Calculated properties

* the reaction CH3NH* → CH2NH* + H* on Al-terminated D023-ZrAl3(110): harmonic transition-state theory on r2SCAN+rVV10//rev-vdW-DF2 (remark: the same calculation in rev-vdW-DF2 missed its lab check on barriers) log10 of the rate constant of the forward reaction in s⁻¹ at 200 °C -9.3, log10 of the rate constant of the forward reaction in s⁻¹ at 300 °C -5.4, log10 of the rate constant of the forward reaction in s⁻¹ at 400 °C -2.7, lg(k$_{rev}$/s⁻¹) at 300 °C, site-normalised, unit coverages 2.8
* polar orthorhombic Hf$_{0.5}$Zr$_{0.5}$O$_2$ (space group Pca2_1) with 6.25% of the cations replaced by Al and 3.12% of the anions replaced by F, mechanically free, single SQS configuration Hf$_{15}$Zr$_{15}$Al$_2$O$_{62}$F$_2$, uniform polarization flip, spacer layers turn polar and polar layers turn into spacers: HSE06 on r2SCAN+rVV10 geometries (remark: another path to the same state is lower) theoretical energy gap (at the transition state) 6.13 eV
* amorphous GaZnO_x (Ga/Zn = 5/1), O atom (neighbours Ga at 1.84 Å (which has 4 O), Ga at 1.85 Å (5 O), Ga at 2.02 Å (4 O); 2.54 Å from the defect) at an O vacancy holding two H (charge 0; as two H on metals; the missing O was bonded to 2 Ga and 1 Zn; nearest metals Ga at 1.7 Å, Ga at 1.9 Å, Zn at 2.0 Å, Ga at 3.0 Å and Ga at 3.2 Å): r2SCAN ΔSCF (remark: not checked against measurements; a learned potential made the glass) core-electron binding energy shift ΔCEBE of O 1s from the O mean in the defect-free film -0.25 eV
* amorphous InZnO_x (In/Zn = 1/1), In atom (bonded to 5 O at 2.10 to 2.27 Å), defect-free quenched configuration #7: LAK on r2SCAN geometries (remark: such values missed their lab check, which had only other elements; a learned potential made the glass) nuclear quadrupole interaction constant C_Q(¹¹⁵In) -196 MHz
* the gas-phase protolysis IrCl3 + H2O2 → Ir(OOH)Cl2 + HCl: CCSD(T)//ωB97X-D3(BJ) (remark: the same calculation in ωB97M-V missed its lab check on transition metals' reaction enthalpies; a large T1 diagnostic; a ground state's spin is unsure; strong spin-orbit coupling is left out) enthalpy of reaction at 298 K 6.1 kJ/mol
* SiH(CH3)3 adsorbed on Ir(111) precovered with 7.8 Si per nm², 1.03 nm² cell: optB88-vdW//rev-vdW-DF2 (remark: the same calculation in rev-vdW-DF2 missed its lab check on clean surfaces) adsorption energy, with more negative values meaning stronger binding -0.50 eV
* Si dangling bond (backed by three N) with the Si replaced by P, near the interface of Si$_3$N$_4$ on the polar faces of Al$_{0.25}$Ga$_{0.75}$N, a-Si$_3$N$_4$/Al$_{0.25}$Ga$_{0.75}$N(000-1) N-face, interface 2, 1.0 Å into the a-Si$_3$N$_4$: HISS (remark: one site in one model; the same calculation in HSE06 missed its lab check) 0/-1 CTL relative to the Al$_{0.25}$Ga$_{0.75}$N VBM 3.98 eV, -1/-2 CTL relative to the Al$_{0.25}$Ga$_{0.75}$N VBM 4.38 eV
* tungsten disilicide (space group I4/mmm), bismuth diffusion via vacancies, substitutional on the Si site, paired with V_Si: RPBE on r2SCAN geometries (remark: not checked against measurements; may not be converged with the cell's size) vacancy–solute binding energy, positive for attraction 1.21 eV
* aqueous cleavage of the Sn-O bond of Sn(OH)3-OZn(OH)(H2O)2 (a cluster model of an oxide of In, Ga, Zn or Sn, such as IGZO or ITO) by oxalic acid, +3 explicit H₂O, c(etchant) = 1 mol/L, metal first coordinates the entering group, alternative to the most favorable path found: PBE0-D3(BJ)/SMD//B3LYP-D4 (remark: this method missed its lab check; the metal has fewer neighbors than in many solids, so may react far more easily than its film; the metal may hold too few waters; ωB97M-V's barriers on metals are below measured ones; forms with a further bridge, which can be much lower, were left out) Δ‡G at 25 °C (greatest increase from the reactants or any preceding local minimum) 40.3 kJ/mol
* cobalt (space group P6$_3$/mmc), $\mathrm{F_{i}}$, ferromagnetic phase, F$_2$ pressure of 1 bar, in the absence of compound formation: r2SCAN on rescaled RPBE geometries (remark: not checked against measurements; this functional tends to overestimate metals' moments) log₁₀ solubility of F (F/host atomic ratio) at 100 °C -17.6, log₁₀ solubility of F (F/host atomic ratio) at 400 °C -11.5, log₁₀ solubility of F (F/host atomic ratio) at 800 °C -8.7
* fluorinated rutile SnO$_2$(110) (9.3 F/nm²), reaction Sn* + 4 F* + 2 Htfac(g) → Sn vacancy + SnF2(tfac)2(g) + 2 HF(g) (tfac = trifluoroacetylacetonate) at a top Sn atom (originally bonded to 5 O and 1 F), surface area of 1.29 nm² per cell: rev-vdW-DF2//r2SCAN+rVV10 (remark: r2SCAN+rVV10 missed its lab check on which materials etch; sensitive to the slab's thickness) energy change of the overall reaction per etched atom 4.07 eV
* amorphous InGaO_x (In/Ga = 1/5), O atom (bonded to 3 Ga; 3.39 Å from the defect) at interstitial H (charge -1; as a hydroxyl; nearest metals Ga at 2.6 Å, In at 2.7 Å, Ga at 2.8 Å, Ga at 2.9 Å and Ga at 3.2 Å): DFT (r2SCAN) (remark: not checked against measurements; a learned potential made the glass; metals trap two of the electrons, and in HSE06 such forms are almost never as stable as charge +1; includes a lasting rearrangement of the glass; without the cell's charged background, about 0.2 eV higher per unit of positive charge; with the core hole its sign may differ) O 1s binding energy shift without final-state effects, relative to the O average in the defect-free film 0.75 eV, change in the atom's initial-state O 1s binding energy on introducing the defect 0.07 eV
* bare rutile TiO2(110), ordered monolayer of the thiol C11H22S (R-SH → RS* + H*, R = undec-10-enyl, H* on a surface anion): BEEF-vdW on rev-vdW-DF2 geometries (remark: this kind of calculation missed its lab check; sensitive to the slab's thickness; at one density or more, not every molecule is bonded to the surface; at one density or more, protons moved, so the layer isn't quite the equation's product) coverage Γ of lowest E per molecule (tested at 2.61, 3.49 and 5.23) 2.61 molecules/nm²
* gas-phase dissociative electron attachment e⁻ + ScCl3(PMe3) → ScCl3⁻ + PMe3: B2GP-PLYP-D3(BJ)//ωB97X-D3(BJ) (remark: not checked against measurements) 0 K thermochemical threshold energy -0.06 eV
* zinc-blende SiGe (space group F-43m), B on Si's site next to interstitial O, an ordered alloy, charge -1, C1 but nearly Cs symmetry, local vibrational mode: the 4th highest of 6: DFT (r2SCAN) (remark: the structure may be metastable in r2SCAN) harm. freq. 540 cm^-1, harmonic wavenumber ν̃ after ¹¹B → ¹⁰B isotope substitution of the defect boron atom 565 cm^-1
* aluminum nitride, $\mathrm{Sc_{Al}}$–$\mathrm{N_{i}}$ pair, charge +1, spin 1, about Cs symmetry, nucleus: N with 1 N at 1.26 Å, 1 Al at 1.83 Å and 1 Sc at 2.14 Å, part of the defect and with the most spin: PBEsol on HSE06 geometries ¹⁴N isotropic hyperfine coupling constant 6.65 MHz, ¹⁴N anisotropic hyperfine constant b (A∥ = a + 2b) -11.4 MHz, ¹⁴N nuclear quadrupole coupling constant -0.71 MHz, spin density integrated over the atom's Voronoi cell 0.837 electrons
* HfZrO4 (space group Pc), N on O's site next to W on Hf's site, polar orthorhombic phase, Hf and Zr in alternate (001) planes, charge -1, spin 1, on the O site with 2 Hf and 2 Zr at a mean 2.19 Å, about C1 symmetry, nucleus: Zr with 7 O at 2.04 to 2.25 Å, 3.44 Å from the atom with the most spin: PBEsol on HSE06 geometries (remark: not checked against measurements) quadrupolar coupling constant of ⁹¹Zr 18.6 MHz
* Mg at the Σ7 (321)[-111] symmetric tilt grain boundary in fcc Rh, substituting on the most compressed Rh site, one solute atom per 0.81 nm²: DFT (r2SCAN) (remark: this method missed its lab check) ΔE$_{seg}$ (bulk Rh substitutional reference, negative = exothermic segregation) 0.08 eV
* β-Si3N4(0001) with 6.0 NH2 and 6.0 NH per nm², etch step (*N)2(*NH)TiF + HF(g) → (*N)2TiF2···*NH2 (HF adding across the Ti-N back bond (to *NH); Ti in place of the reacting Si atom), 1.50 nm² cell: transition-state theory on HSE06-D3(BJ)//r2SCAN+rVV10 with a CCSD(T) cluster correction (remark: r2SCAN+rVV10 missed its lab check on barriers) log₁₀ of the barrier-crossing rate (s⁻¹ per free site) from the gas phase at 250 °C and 1 Torr 1.6, log₁₀ of the barrier-crossing rate (s⁻¹ per free site) from the gas phase at 600 °C and 1 Torr 2.1, log10 of the elementary-step rate constant in s⁻¹ from the adsorbed state at T = 25 °C -0.3, log10 of the elementary-step rate constant in s⁻¹ from the adsorbed state at T = 250 °C 5.3, log10 of the elementary-step rate constant in s⁻¹ from the adsorbed state at T = 600 °C 8.3
* vapor-phase conversion of Pt(CH$_2$CHCH$_2$)$_2$ into PtH(CH$_2$CHCH$_2$)$_2$(CH$_3$) via CH$_4$ oxidative addition: PBE0-D3(BJ)//ωB97X-D3(BJ) (remark: the same calculation in ωB97M-V missed its lab check on activation energies) 298 K activation enthalpy for the singlet channel measured from the separated-reactant asymptote 175.2 kJ/mol
* nickel monosilicide (space group Pnma), aluminum atoms randomly occupying silicon lattice sites, mean over directions with stationary atoms, defect-to-lattice-site ratio 6.2:100, or 12% of the silicon positions: LDA + Kubo-Greenwood on PBEsol geometries (remark: over 15% unsure, as the sampled cells differ; the extrapolation to zero broadening is over 20% unsure) ρ$_0$ 14.9 micro-ohm cm, residual resistivity per unit defect concentration 2.4 μΩ cm per % of sites
* amorphous InGaO_x (In/Ga = 1/1), O atom (bonded to 1 In and 2 Ga; to 2 In and 1 Ga without the defect; 3.58 Å from the defect) at an O vacancy with one H 3.3 Å away (charge -1; as H on metal; the missing O was bonded to 1 In and 2 Ga; the metals nearest to the vacant site are In at 1.5 Å, Ga at 1.7 Å, Ga at 2.7 Å, Ga at 3.5 Å and In at 3.7 Å): DFT (r2SCAN) (remark: not checked against measurements; a learned potential made the glass; metals trap two of the electrons, and in HSE06 such forms are almost never as stable as charge +1; without the cell's charged background, about 0.2 eV higher per unit of positive charge; with the core hole its sign may differ) O 1s binding energy shift without final-state effects, relative to the O average in the defect-free film -0.12 eV, change in the atom's initial-state O 1s binding energy on introducing the defect 0.44 eV
* InGaZnO4 (space group P2/m), Hf on In's site next to W on In's site, with its cations ordered, on the In site with 6 O neighbours at a mean 2.19 Å and the In site with 6 O neighbours at a mean 2.19 Å, net spin 1 μB at charge +3 and 2 μB at charge +2, in a metastable form at charge +2: HISS (remark: the pair isn't bound at some charges; such values missed their lab check) emission FWHM at 0 K for hole capture in charge state +2 0.52 eV
* Ni substituting for Al at the coincidence interface of RuAl(110) with Ti-terminated TiN(111), one solute atom per 1.64 nm², matched at 13:21 surface cells, rotated by 11.3°, TiN strained by 1.7% and -1.2%: DFT-PBEsol (remark: not checked against measurements; an idealized interface, with no sites tried inside the TiN) segregation energy at the most stable site, relative to a substitutional site in bulk RuAl (negative = favorable segregation) -0.38 eV